With PBE, we obtain for LiSbF6 (P42/m) a volume per atom of 17.4 A^3/atom.
Calculations on Rb2Pb2O3 (R32) with DD-r2SCANH with spin-orbit coupling yield a calculated VBM–CBM gap of 2.49 eV.
With r2SCAN+rVV10, we obtain for K2CuMnCl6 (P4/m) a volume per atom of 22.8 A^3/atom.
Calculations on Na4PdS3 (Immm) with optB86b-vdW yield a density of 3.01 g cm⁻³ and a signed distance to the hull of all other phases (positive above) of 89 meV per atom.
With r2SCANh, we obtain for ilmenite-type LiAsO3 a total magnetic moment per atom of 0.00 μB per atom.
With r2SCAN+U, we obtain for CeAcSc2O6 (Pmc21) (remark: the magnetic order is undecided) a largest atom-resolved magnetic moment of 0.95 Bohr magnetons, a magnetisation μ0M of 0.09 T and an energy change from FM to the most stable non-FM ordering of 0.0 meV per magnetic atom.
With r²SCAN, we obtain for Sr2Pt2Cd (Immm) a total magnetic moment per atom of 0.00 μB per atom.
With r2SCAN+U+rVV10, we obtain for ZnMoCl4 (C2/m) a largest atom-resolved magnetic moment of 2.79 Bohr magnetons and a magnetisation μ0M of 0.30 T.
Calculations on LaYTe3 (R3m) with rev-vdW-DF2 yield a density of 5.54 g cm⁻³.
Calculations on LiNi(PO4)F (P-1) with r²SCAN yield a volume per atom of 10.1 A^3/atom.
Calculations on GdIr4B4 (P42/n) with PBE yield a ΔEf of -0.56 eV/atom.
With PBE, we obtain for Ni10Cu3Al7 (R-3m) a shear modulus of 48.8 GPa and a Young's modulus E of 133 GPa.